Computed values

Task: estimate the PBEsol result for a substitutional cadmium impurity at the silver site (next to 10 Ag) in ScAg5 (P4/mmm) (1 out of 20).
Answer: DOS within ~0.4 eV of EF 0.439 states/eV per atom